We ran r2SCAN+U on SrYNiO₄ (I4mm, no. 107) and found that its ρλ product along the least favorable axis is 260 ×10⁻¹⁶ Ω m² and its spin polarization P of the electric current is 100 %.
When Rb₂CuCoCl₆ (C2/m, no. 12) is calculated with r2SCAN+U, the shortest Cu–Cl bond length is 2.31 Å, the shortest Co–Cl bond length is 2.32 Å and the shortest Rb–Cl bond length is 3.43 Å.
We ran r²SCAN on ZrOsP (Pnma, no. 62) and found that its atomic volume is 15.4 Å³/atom.
We ran r2SCAN+U+rVV10 on β-Ni(OH)₂ and found that its DOS effective mass m_d* of the conduction band is 0.41 mₑ, its effective density of states for electrons at T = 300 K is 6.6e+18 cm^-3, its spacing of the two lowest conduction bands in the spin channel of the CBM is 0.82 eV, its effective hole mass is 2.8 mₑ, its m_h* (DOS) is 6.5 mₑ and its 300 K effective density of valence-band states N_V is 4.1e+20 cm^-3.
When C13H14N4OS (P21) is calculated with r2SCAN+rVV10, the V_zz(O) is -14.8 ×10²¹ V/m², the η_Q(O) is 0.33, the magnitude of the O quadrupole coupling constant is 9.13 MHz, the highest pure quadrupole resonance frequency of oxygen is 2.68 MHz, the V_zz(S) is 15.8 ×10²¹ V/m² and the η_Q(S) is 0.43.
When V₃Ru₄Si (R3̄m, no. 166) is calculated with r²SCAN, the V_zz(Si) is -0.46 ×10²¹ V/m² and the η_Q(Si) is 0.00.
When MgTiPt2 (P4/mmm) is calculated with r²SCAN, the mean atoms-in-molecules (AIM) basin volume for Mg is 5.2 Å³, the mean atoms-in-molecules (AIM) basin volume for Ti is 9.4 Å³ and the mean atoms-in-molecules (AIM) basin volume for Pt is 23.6 Å³.
When CrTaNbO₆ (P4₂nm, no. 102) is calculated with r2SCAN+U, the electron effective mass m* is 1.90 mₑ.
When YPt₂Si₂ (P4/nmm, no. 129) is calculated with r²SCAN, the shear modulus G is 40.1 GPa, the modulus of elasticity in tension is 111 GPa, the lateral contraction ratio ν is 0.39, the theoretical density is 10.4 g/cc, the modulus of hydrostatic compression is 165 GPa and the A^U is 3.8.
We ran r²SCAN on La2Rh4CuP3 (P-4m2) and found that its spectral reflectance R(λ) at 450 nm is 44 %, its spectral reflectance R(λ) at 550 nm is 48 %, its spectral reflectance R(λ) at 633 nm is 53 % and its spectral reflectance R(λ) at 650 nm is 54 %.
When PbU₂Se₅ (P2₁/c, no. 14) is calculated with r2SCAN+rVV10, the E_f is -1.31 eV atom⁻¹.
We ran r²SCAN on Sc3NiPd (P21/m) and found that its computed bandgap energy is 0.00 eV.
When Sr2FeRhO6 (R-3) is calculated with r2SCAN+U, the Sr 4d PDOS at E_F (states/eV/Sr atom) is 0.041, the Fe 3d PDOS at E_F (states/eV/Fe atom) is 0.097, the Rh 4d PDOS at E_F (states/eV/Rh atom) is 1.33 and the O 2p PDOS at E_F (states/eV/O atom) is 0.21.
We ran r2SCAN+rVV10 on NaAl2Br8 (C2/m) and found that its atomic volume is 31.7 Å³/atom.
We ran r2SCAN+SOC on C6H8N4S (C2/c) and found that its SOC-corrected r2SCAN band gap is 3.09 eV.
When MnSnGeCl6 (P-31c) is calculated with r2SCAN+U+rVV10, the DOS effective mass m_d* of the conduction band is 4.6 mₑ, the effective density of states for electrons at T = 300 K is 2.5e+20 cm^-3, the spacing of the two lowest conduction bands in the spin channel of the CBM is 0.00 eV, the effective hole mass is 0.75 mₑ, the m_h* (DOS) is 0.72 mₑ and the 300 K effective density of valence-band states N_V is 1.5e+19 cm^-3.